Relaxed structures from a DFT study of interstitial H near the interface of Al2O3 on Ge(001)

They can include metastable forms and reference structures, such as a clean host or a free molecule. Learned potentials proposed many of the starting structures, and made any amorphous part.

A periodic cell (Al52Ge96H5O90, charge +1), relaxed in r2SCAN:
243
Lattice="11.3521 0 0 0 11.3521 0 0.9681 0.4424 29.8057" pbc="T T T"
O 8.521 8.767 0.079
Ge 5.053 10.569 0.419
Ge 2.047 1.974 0.542
Ge 4.389 4.247 0.49
Ge 7.471 1.44 0.744
Ge 10.608 4.892 0.771
Ge 1.091 6.546 0.828
Ge 7.465 7.453 0.826
Ge 9.896 9.668 0.922
Ge 3.375 0.329 1.876
Ge 5.959 2.96 1.938
Ge 0.31 3.05 1.958
Ge 3.087 5.75 1.978
Ge 5.839 8.801 1.984
Ge 8.854 5.873 2.115
Ge 0.27 8.462 2.116
Ge 8.806 0.074 2.21
Ge 1.777 10.139 3.231
Ge 4.479 7.264 3.349
Ge 10.303 1.567 3.419
Ge 7.351 4.422 3.382
Ge 4.635 1.598 3.512
Ge 1.773 4.322 3.492
Ge 7.346 10.009 3.545
Ge 10.193 7.233 3.651
Ge 0.382 0.144 4.797
Ge 8.808 2.984 4.799
Ge 5.944 5.862 4.795
Ge 3.095 8.693 4.777
Ge 5.992 0.137 4.916
Ge 3.171 2.953 4.923
Ge 0.324 5.754 4.896
Ge 8.777 8.66 4.988
Ge 1.746 1.529 6.306
Ge 7.423 1.572 6.285
Ge 4.571 4.435 6.269
Ge 10.224 4.366 6.273
Ge 7.353 7.208 6.317
Ge 1.707 7.256 6.254
Ge 4.53 10.061 6.255
Ge 10.264 10.115 6.265
Ge 8.848 0.165 7.7
Ge 0.288 2.958 7.686
Ge 5.985 2.998 7.681
Ge 3.138 5.841 7.675
Ge 8.813 5.79 7.688
Ge 0.283 8.655 7.681
Ge 5.943 8.661 7.691
Ge 3.153 11.461 7.707
Ge 4.571 1.554 9.109
Ge 10.245 1.568 9.134
Ge 1.712 4.403 9.092
Ge 7.416 4.381 9.108
Ge 4.541 7.247 9.104
Ge 10.214 7.227 9.117
Ge 1.71 10.059 9.091
Ge 7.394 10.079 9.095
Ge 6.016 0.167 10.543
Ge 3.097 2.941 10.511
Ge 8.811 2.967 10.541
Ge 5.993 5.828 10.465
Ge 11.654 5.816 10.54
Ge 3.103 8.645 10.501
Ge 8.789 8.65 10.531
Ge 11.679 11.493 10.502
Ge 4.566 4.397 11.817
Ge 10.257 4.35 11.95
Ge 4.515 10.083 11.869
Ge 10.233 10.116 11.883
Ge 1.691 1.524 12.003
Ge 7.442 1.564 12.017
Ge 7.352 7.216 11.953
Ge 1.702 7.274 11.971
Ge 3.178 5.778 13.248
Ge 5.937 3.044 13.303
Ge 8.829 5.781 13.32
Ge 5.872 8.671 13.298
Ge 11.625 8.767 13.348
Ge 3.145 11.435 13.388
Ge 8.953 11.513 13.414
Ge 11.556 2.866 13.454
Ge 1.806 4.313 14.63
Ge 7.357 10.09 14.598
Ge 4.656 1.493 14.719
Ge 4.475 7.209 14.744
Ge 10.195 7.306 14.678
Ge 7.454 4.324 14.769
Ge 1.644 10.155 14.91
Ge 10.129 1.623 15.145
Ge 11.766 5.879 15.819
Ge 6.454 0.495 15.974
Ge 6.259 6.057 15.974
Ge 8.56 8.576 16.019
Ge 3.111 2.79 16.089
Ge 2.778 8.361 16.142
Ge 7.939 2.472 16.361
Ge 0.57 0.435 16.558
O 7.461 7.241 16.668
O 1.494 7.06 16.816
H 11.043 5.19 16.99
O 1.772 1.904 17.075
O 6.373 3.128 17.371
O 9.103 9.498 17.373
H 5.947 11.52 17.367
O 3.578 9.123 17.462
O 3.579 3.545 17.636
O 5.774 5.842 17.705
O 8.703 2.317 18.05
O 11.713 11 18.082
O 6.478 9.156 18.19
Al 5.247 4.217 18.378
Al 6.601 7.342 18.521
Al 1.843 3.136 18.554
Al 0.989 6.756 18.572
Al 4.783 9.171 18.676
O 1.678 5.082 18.802
Al 7.044 2.404 18.967
O 11.413 3.05 18.966
Al 8.336 9.369 18.972
O 5.764 1.282 19.235
O 1.265 8.318 19.194
O 10.746 6.204 19.317
O 8.134 7.57 19.38
Al 11.69 9.774 19.372
Al 9.872 2.214 19.512
O 5.064 7.67 19.56
O 6.618 3.949 19.726
O 4.364 4.758 19.815
O 10.052 9.167 19.828
O 4.448 10.382 19.922
Al 11.203 4.575 20.013
O 7.695 10.647 20.046
O 2.483 3.001 20.216
Al 6.01 11.286 20.215
O 8.106 1.872 20.336
Al 2.705 4.918 20.317
Al 9.778 7.434 20.301
O 10.266 0.686 20.541
O 9.769 3.732 20.665
O 1.349 10.685 20.699
Al 5.616 4.411 21.116
O 2.961 6.569 21.06
Al 3.087 10.461 21.08
Al 4.53 7.487 21.246
O 1.056 4.969 21.276
Al 8.557 11.66 21.319
Al 11.616 0.433 21.646
Al 8.404 3.113 21.581
O 5.648 6.106 21.693
O 11.171 7.395 21.697
O 8.774 6.979 21.808
Al 2.72 2.381 21.858
Al 1.4 6.627 21.892
O 3.431 0.639 22.019
O 3.506 8.979 22.005
O 6.236 11.493 21.999
O 4.567 3.281 22.052
O 6.229 8.494 22.102
O 0.959 1.887 22.326
O 7.26 4.186 22.343
Al 7.069 6.962 22.265
O 8.833 1.662 22.558
O 8.483 10.346 22.673
Al 10.047 7.121 23.025
Al 4.884 0.582 23.066
Al 6.735 9.866 23.08
O 11.257 10.89 23.168
O 2.575 3.242 23.493
O 1.732 6.73 23.557
Al 4.297 3.449 23.794
Al 3.831 9.048 23.76
O 7.382 6.414 23.939
Al 9.737 10.243 23.942
O 5.094 10.361 23.887
Al 0.901 2.687 24.036
Al 7.102 4.563 24.09
O 10.396 5.808 24.205
O 10.02 8.467 24.165
O 4.821 1.819 24.315
Al 8.891 1.83 24.26
O 10.298 2.906 24.437
O 4.424 7.592 24.412
O 5.3 4.749 24.536
O 7.388 2.718 24.58
O 2.573 10.016 24.647
Al 1.036 10.911 24.564
Al 0.803 5.933 24.687
O 7.137 9.102 24.811
O 9.077 11.571 25.025
O 1.308 1.232 25.062
O 0.874 4.249 25.163
Al 9.938 4.442 25.346
Al 7.619 7.446 25.349
Al 4.889 6.321 25.444
O 11.235 10.053 25.635
O 8.158 4.687 25.661
Al 10.71 8.215 25.912
Al 5.163 1.46 26.05
O 12.031 6.973 26.113
Al 6.389 9.935 26.234
O 6.565 11.703 26.154
Al 7.322 3.206 26.318
O 9.033 7.605 26.372
Al 3.237 10.155 26.365
O 3.704 0.593 26.476
O 6.332 6.871 26.467
O 2.715 3.106 26.714
O 3.752 5.879 26.731
Al 8.325 11.646 26.682
Al 2.087 1.444 26.773
O 5.693 2.935 26.835
O 8.558 2.106 26.933
Al 0.92 3.867 26.93
O 4.86 9.593 26.949
O 10.441 4.18 27.036
O 2.716 8.536 26.99
Al 2.128 6.852 27.278
O 7.901 9.929 27.293
O 1.693 10.985 27.252
O 11.826 2.184 27.424
Al 11.342 10.421 27.455
Al 3.423 4.375 27.657
O 10.706 8.803 27.66
O 9.919 11.557 27.699
Al 10.106 2.541 27.77
O 1.743 5.112 27.877
Al 8.961 8.608 27.911
Al 6.383 6.817 28.278
Al 3.874 8.626 28.445
H 9.665 11.524 28.633
O 6.226 5.182 28.872
O 7.999 7.44 28.896
H 5.585 10.547 28.86
O 2.505 1.401 29.008
O 2.554 7.332 28.985
Al 2.133 11.057 29.027
O 5.25 7.802 29.062
H 11.001 5.067 29.201
O 11.763 10.724 29.3
O 9.618 2.55 29.442
O 3.937 3.784 29.376
O 3.317 9.951 29.461
O 7.417 0.694 29.671

A periodic cell (Al52Ge96H5O90, charge +1), relaxed in r2SCAN:
243
Lattice="11.3521 0 0 0 11.3521 0 0.9681 0.4424 29.8057" pbc="T T T"
H 7.709 9.891 0.119
O 6.644 11.279 0.086
O 8.351 9.108 0.175
Ge 2.073 1.986 0.529
Ge 4.404 4.247 0.476
Ge 4.998 10.526 0.466
Ge 7.535 1.386 0.74
Ge 10.606 4.899 0.717
Ge 1.098 6.545 0.802
Ge 7.404 7.492 0.835
Ge 9.988 9.876 0.999
Ge 3.379 0.369 1.911
Ge 5.963 2.914 1.886
Ge 0.313 3.067 1.93
Ge 3.087 5.744 1.972
Ge 5.756 8.777 2.038
Ge 8.883 5.923 2.079
Ge 0.275 8.468 2.097
Ge 8.837 0.173 2.34
Ge 1.783 10.152 3.232
Ge 7.352 4.43 3.317
Ge 4.449 7.224 3.397
Ge 4.661 1.617 3.532
Ge 10.361 1.638 3.488
Ge 1.773 4.322 3.483
Ge 7.341 10.011 3.546
Ge 10.205 7.255 3.649
Ge 0.408 0.154 4.822
Ge 8.816 3.04 4.804
Ge 5.955 5.838 4.792
Ge 3.088 8.702 4.793
Ge 6.002 0.143 4.93
Ge 3.175 2.962 4.925
Ge 0.332 5.763 4.89
Ge 8.776 8.666 4.99
Ge 1.767 1.539 6.326
Ge 7.435 1.595 6.28
Ge 4.574 4.436 6.278
Ge 10.231 4.397 6.288
Ge 7.356 7.205 6.314
Ge 1.703 7.264 6.263
Ge 4.533 10.07 6.264
Ge 10.264 10.127 6.266
Ge 3.165 0.116 7.725
Ge 8.853 0.182 7.699
Ge 0.292 2.969 7.689
Ge 5.988 3.001 7.687
Ge 8.817 5.808 7.703
Ge 3.143 5.851 7.678
Ge 0.278 8.664 7.688
Ge 5.947 8.662 7.69
Ge 4.582 1.56 9.122
Ge 10.251 1.577 9.138
Ge 1.716 4.411 9.096
Ge 7.419 4.388 9.112
Ge 10.215 7.24 9.131
Ge 4.544 7.254 9.109
Ge 1.711 10.066 9.095
Ge 7.397 10.088 9.091
Ge 6.022 0.169 10.55
Ge 3.101 2.947 10.515
Ge 8.813 2.973 10.545
Ge 5.995 5.833 10.469
Ge 11.658 5.823 10.545
Ge 3.104 8.65 10.505
Ge 8.788 8.663 10.537
Ge 11.682 11.5 10.506
Ge 4.568 4.402 11.821
Ge 4.517 10.087 11.873
Ge 10.234 10.124 11.887
Ge 1.694 1.53 12.006
Ge 7.446 1.568 12.022
Ge 10.259 4.355 11.953
Ge 7.353 7.223 11.956
Ge 1.705 7.278 11.976
Ge 5.936 3.045 13.305
Ge 3.179 5.782 13.253
Ge 8.831 5.787 13.32
Ge 5.87 8.675 13.303
Ge 11.624 8.771 13.349
Ge 3.145 11.437 13.391
Ge 8.957 11.519 13.42
Ge 11.557 2.869 13.455
Ge 1.807 4.316 14.632
Ge 7.36 10.092 14.6
Ge 4.656 1.494 14.722
Ge 10.196 7.309 14.681
Ge 7.452 4.33 14.765
Ge 4.473 7.214 14.75
Ge 1.641 10.158 14.911
Ge 10.128 1.633 15.148
Ge 11.765 5.878 15.823
Ge 6.456 0.495 15.975
Ge 6.258 6.06 15.976
Ge 8.559 8.574 16.023
Ge 3.108 2.789 16.09
Ge 2.769 8.361 16.145
Ge 7.93 2.481 16.358
Ge 0.566 0.439 16.558
O 7.466 7.235 16.666
O 1.492 7.057 16.819
H 11.038 5.187 16.989
O 1.768 1.904 17.073
O 6.366 3.132 17.361
O 9.099 9.496 17.376
H 5.954 11.53 17.373
O 3.57 9.133 17.456
O 3.575 3.547 17.634
O 5.77 5.843 17.704
O 8.698 2.325 18.04
O 11.704 10.999 18.076
O 6.468 9.147 18.182
Al 5.239 4.219 18.378
Al 6.59 7.34 18.53
Al 1.836 3.137 18.556
Al 0.986 6.755 18.58
Al 4.773 9.171 18.674
O 1.675 5.081 18.804
Al 7.037 2.404 18.959
O 11.405 3.051 18.96
Al 8.332 9.363 18.975
O 5.756 1.282 19.219
O 1.263 8.322 19.186
O 10.743 6.203 19.32
O 8.125 7.568 19.387
Al 11.685 9.774 19.371
Al 9.864 2.214 19.509
O 5.046 7.668 19.557
O 6.604 3.946 19.719
O 4.354 4.76 19.812
O 10.048 9.161 19.83
O 4.439 10.385 19.915
Al 11.195 4.572 20.016
O 7.684 10.65 20.029
O 2.478 2.995 20.213
Al 5.999 11.289 20.206
O 8.101 1.872 20.321
Al 2.699 4.912 20.323
Al 9.777 7.429 20.313
O 10.259 0.684 20.533
O 9.759 3.729 20.661
O 1.342 10.685 20.692
Al 5.607 4.408 21.117
O 2.951 6.56 21.079
Al 3.08 10.462 21.077
Al 4.52 7.485 21.247
O 1.05 4.954 21.278
Al 8.55 11.656 21.306
Al 11.606 0.427 21.643
Al 8.392 3.11 21.575
O 5.642 6.106 21.68
O 11.168 7.374 21.708
O 8.772 6.968 21.811
Al 2.704 2.378 21.86
Al 1.393 6.602 21.919
O 3.423 0.638 22.017
O 3.501 8.98 21.998
O 6.224 11.491 21.989
O 4.546 3.288 22.051
O 6.221 8.491 22.088
O 0.945 1.883 22.318
O 7.246 4.184 22.33
Al 7.063 6.959 22.25
O 8.804 1.656 22.546
O 8.478 10.326 22.634
Al 10.042 7.095 23.04
Al 4.877 0.584 23.065
Al 6.733 9.866 23.061
O 11.247 10.876 23.157
O 2.553 3.24 23.492
O 1.711 6.696 23.587
Al 4.275 3.451 23.796
Al 3.832 9.048 23.752
O 7.367 6.41 23.924
Al 9.719 10.232 23.918
O 5.095 10.362 23.885
Al 0.877 2.676 24.038
Al 7.099 4.556 24.084
O 10.375 5.782 24.229
O 10.016 8.459 24.157
O 4.808 1.823 24.309
Al 8.857 1.818 24.252
O 10.28 2.877 24.422
O 4.429 7.591 24.398
O 5.292 4.751 24.523
O 7.365 2.731 24.574
O 2.567 10.001 24.635
Al 1.022 10.889 24.558
Al 12.124 5.91 24.72
O 7.135 9.106 24.793
O 1.294 1.212 25.048
O 9.026 11.549 24.974
O 0.85 4.225 25.186
Al 7.616 7.449 25.316
Al 9.93 4.386 25.385
Al 4.897 6.32 25.427
O 11.243 10.026 25.631
O 8.147 4.692 25.662
Al 10.739 8.245 25.921
Al 5.154 1.47 26.047
O 12.02 6.968 26.146
Al 6.379 9.974 26.198
O 6.563 11.73 26.158
Al 7.298 3.22 26.325
O 9.043 7.594 26.332
Al 3.225 10.134 26.354
O 3.706 0.567 26.453
O 6.345 6.878 26.459
Al 2.103 1.425 26.734
O 2.75 3.08 26.652
O 3.776 5.867 26.723
Al 8.386 11.66 26.698
O 5.648 2.97 26.83
O 8.485 2.118 26.949
O 4.866 9.593 26.945
Al 0.897 3.822 26.961
O 2.743 8.503 26.974
O 10.432 4.028 27.052
O 1.688 10.96 27.248
Al 2.153 6.82 27.269
O 7.876 9.943 27.273
O 11.929 2.145 27.492
Al 11.257 10.539 27.463
Al 3.458 4.331 27.6
O 9.966 11.704 27.578
O 10.642 8.878 27.704
Al 10.131 2.245 27.764
Al 8.913 8.616 27.785
O 1.771 5.075 27.863
Al 6.4 6.829 28.263
Al 3.902 8.62 28.42
O 6.291 5.21 28.9
O 8.03 7.513 28.891
H 5.582 10.617 28.856
O 2.626 1.372 29.013
O 2.592 7.307 28.973
Al 2.167 11.051 28.997
O 5.282 7.814 29.065
H 10.98 5.044 29.16
O 11.796 10.809 29.335
O 9.633 2.536 29.447
O 3.967 3.79 29.357
O 3.329 9.925 29.459

A periodic cell (Al52Ge96H5O90, charge -1), relaxed in r2SCAN:
243
Lattice="11.3521 0 0 0 11.3521 0 0.9681 0.4424 29.8057" pbc="T T T"
Ge 6.875 1.848 0.009
O 6.494 0.089 0.132
O 8.505 8.745 0.064
Ge 4.998 10.503 0.5
Ge 2.03 1.961 0.556
Ge 4.294 4.318 0.563
Ge 10.59 4.876 0.775
Ge 0.99 6.632 0.831
Ge 7.452 7.458 0.84
Ge 9.73 9.888 0.893
Ge 3.332 0.306 1.913
Ge 5.911 2.983 1.939
Ge 8.504 0.365 1.988
Ge 0.275 3.021 1.977
Ge 2.987 5.829 2.002
Ge 8.837 5.862 2.115
Ge 0.119 8.576 2.06
Ge 5.842 8.783 2.051
Ge 1.741 10.105 3.239
Ge 10.247 1.453 3.359
Ge 7.359 4.386 3.381
Ge 4.477 7.24 3.375
Ge 4.648 1.566 3.509
Ge 1.761 4.302 3.481
Ge 7.439 10.056 3.481
Ge 10.193 7.232 3.632
Ge 0.38 0.143 4.787
Ge 8.839 2.937 4.768
Ge 5.95 5.827 4.798
Ge 3.093 8.678 4.781
Ge 6.022 0.092 4.889
Ge 3.177 2.929 4.908
Ge 0.319 5.737 4.879
Ge 8.77 8.645 4.967
Ge 1.7 7.238 6.247
Ge 4.535 10.058 6.244
Ge 10.263 10.1 6.246
Ge 1.748 1.513 6.306
Ge 7.421 1.559 6.263
Ge 10.213 4.349 6.254
Ge 4.566 4.412 6.266
Ge 7.356 7.198 6.308
Ge 8.846 0.15 7.682
Ge 0.287 2.948 7.674
Ge 5.985 2.977 7.674
Ge 3.134 5.825 7.668
Ge 8.81 5.772 7.68
Ge 0.276 8.644 7.672
Ge 5.941 8.648 7.681
Ge 3.162 11.453 7.705
Ge 4.579 1.535 9.111
Ge 10.245 1.551 9.121
Ge 1.711 4.385 9.088
Ge 7.418 4.362 9.102
Ge 4.542 7.231 9.095
Ge 10.216 7.208 9.109
Ge 1.714 10.044 9.08
Ge 7.396 10.065 9.086
Ge 3.101 2.925 10.507
Ge 8.813 2.946 10.538
Ge 5.995 5.811 10.458
Ge 11.657 5.801 10.536
Ge 3.105 8.629 10.496
Ge 8.791 8.634 10.523
Ge 6.025 11.501 10.544
Ge 11.682 11.478 10.493
Ge 4.569 4.382 11.815
Ge 10.259 4.333 11.945
Ge 7.355 7.2 11.947
Ge 4.519 10.066 11.865
Ge 10.237 10.1 11.878
Ge 1.693 1.508 11.998
Ge 7.448 1.546 12.021
Ge 1.706 7.258 11.969
Ge 3.183 5.764 13.249
Ge 5.942 3.03 13.303
Ge 8.832 5.766 13.316
Ge 5.876 8.655 13.295
Ge 11.631 8.753 13.345
Ge 3.15 11.419 13.384
Ge 8.961 11.495 13.414
Ge 11.56 2.85 13.453
Ge 1.812 4.297 14.633
Ge 7.362 10.073 14.598
Ge 4.662 1.478 14.719
Ge 4.482 7.193 14.747
Ge 10.2 7.29 14.675
Ge 7.461 4.308 14.769
Ge 1.651 10.141 14.91
Ge 10.137 1.605 15.146
Ge 11.772 5.865 15.821
Ge 6.464 0.482 15.972
Ge 6.269 6.042 15.978
Ge 8.567 8.559 16.019
Ge 3.119 2.776 16.094
Ge 2.785 8.346 16.145
Ge 7.952 2.457 16.363
Ge 0.58 0.42 16.56
O 7.475 7.221 16.672
O 1.499 7.045 16.821
H 11.049 5.175 16.992
O 1.782 1.891 17.086
O 6.387 3.12 17.368
O 9.113 9.481 17.373
H 5.956 11.503 17.363
O 3.584 9.11 17.467
O 3.593 3.533 17.639
O 5.78 5.833 17.709
O 8.716 2.306 18.055
O 11.723 10.977 18.08
O 6.483 9.135 18.186
Al 5.257 4.206 18.384
Al 6.608 7.328 18.532
Al 1.854 3.126 18.563
Al 1 6.737 18.58
Al 4.791 9.156 18.681
O 1.696 5.068 18.804
Al 7.058 2.396 18.971
O 11.422 3.037 18.974
Al 8.357 9.351 18.977
O 5.781 1.266 19.22
O 1.278 8.302 19.194
O 10.758 6.184 19.323
O 8.146 7.556 19.381
Al 11.707 9.758 19.377
Al 9.876 2.197 19.529
O 5.067 7.658 19.569
O 6.617 3.94 19.715
O 4.374 4.755 19.819
O 10.071 9.142 19.828
O 4.465 10.372 19.922
Al 11.21 4.556 20.027
O 7.713 10.639 20.028
O 2.502 2.988 20.218
Al 6.03 11.274 20.208
O 8.114 1.869 20.344
Al 2.719 4.905 20.327
Al 9.793 7.413 20.319
O 10.272 0.671 20.544
O 9.781 3.714 20.679
O 1.368 10.676 20.688
Al 5.635 4.405 21.125
O 2.966 6.554 21.078
Al 3.104 10.452 21.085
O 1.07 4.945 21.277
Al 4.537 7.479 21.263
Al 8.548 11.641 21.341
Al 11.628 0.42 21.646
Al 8.422 3.093 21.61
O 5.658 6.102 21.694
O 11.175 7.357 21.711
O 8.783 6.947 21.805
Al 2.734 2.368 21.866
Al 1.406 6.594 21.92
O 3.461 0.632 22.003
O 3.517 8.969 22.006
O 6.283 11.504 21.981
O 4.582 3.277 22.056
O 6.248 8.487 22.098
O 0.978 1.873 22.317
O 7.275 4.203 22.317
Al 7.081 6.954 22.274
O 8.834 1.639 22.569
O 8.51 10.294 22.649
Al 4.92 0.577 23.048
Al 10.044 7.073 23.046
Al 6.769 9.836 23.107
O 11.288 10.861 23.148
O 2.587 3.23 23.49
O 1.729 6.683 23.582
Al 4.308 3.438 23.807
Al 3.855 9.046 23.768
O 5.118 10.353 23.849
O 7.403 6.421 23.945
Al 9.773 10.208 23.939
Al 0.908 2.672 24.049
Al 7.113 4.57 24.078
O 10.395 5.756 24.213
O 10.009 8.424 24.167
O 4.831 1.799 24.3
Al 8.879 1.808 24.288
O 10.31 2.872 24.407
O 4.439 7.574 24.392
O 7.374 2.742 24.518
O 5.307 4.758 24.516
O 2.594 10.003 24.644
Al 1.05 10.895 24.569
Al 12.142 5.902 24.722
O 7.136 9.085 24.83
O 9.037 11.516 24.95
O 1.324 1.218 25.06
O 0.887 4.217 25.179
Al 9.941 4.376 25.373
Al 7.643 7.435 25.381
Al 4.894 6.317 25.453
O 8.161 4.682 25.648
O 11.23 10.032 25.585
Al 10.718 8.233 25.941
Al 5.181 1.432 26.038
O 12.02 6.962 26.131
O 6.591 11.695 26.16
Al 7.318 3.198 26.277
Al 6.418 9.938 26.273
O 9.049 7.61 26.411
Al 3.234 10.134 26.379
O 3.723 0.569 26.462
O 6.339 6.851 26.479
O 2.76 3.093 26.697
O 3.752 5.867 26.731
Al 8.424 11.61 26.675
Al 2.129 1.43 26.786
O 8.563 2.093 26.776
O 5.677 2.945 26.767
O 4.867 9.581 26.933
Al 0.902 3.826 26.961
O 10.444 4.032 27.028
O 2.732 8.502 26.987
O 1.696 10.962 27.24
Al 2.125 6.83 27.287
O 7.923 9.924 27.307
O 11.933 2.151 27.493
Al 11.275 10.531 27.456
O 9.991 11.702 27.543
Al 10.144 2.233 27.733
Al 3.42 4.362 27.664
O 10.72 8.866 27.657
O 1.736 5.091 27.871
Al 8.99 8.638 27.971
Al 6.383 6.825 28.3
Al 3.862 8.605 28.455
H 6.911 2.763 28.695
O 6.155 5.22 28.94
O 8.001 7.427 28.908
H 5.551 10.534 28.916
O 2.592 1.356 29.012
O 2.569 7.287 28.996
Al 2.108 11.036 29.025
O 5.264 7.838 29.065
H 10.974 5.013 29.214
O 11.746 10.771 29.306
O 9.517 2.524 29.369
O 3.909 3.79 29.4
O 3.279 9.915 29.462
